Simulation summary

r2SCAN predicts that a Zn atom (with a share of the trapped electrons; neighbours O at 2.01, 2.01 and 2.26 Å; nearest metal Zn at 2.44 Å; 2.42 Å from the defect) at an O vacancy (charge 0; the missing O was bonded to 1 Ga and 2 Zn; nearest metals Zn at 1.8 Å, Zn at 2.4 Å, Ga at 3.5 Å, Zn at 3.6 Å and Zn at 3.6 Å) in InGaZnO4 in the amorphous state (remark: such values missed their lab check; a learned potential made the glass; it may ionize in a larger cell; includes a lasting rearrangement of the glass) has a ⁶⁷Zn C_Q of 22.6 MHz and a quadrupole asymmetry parameter η of 0.29.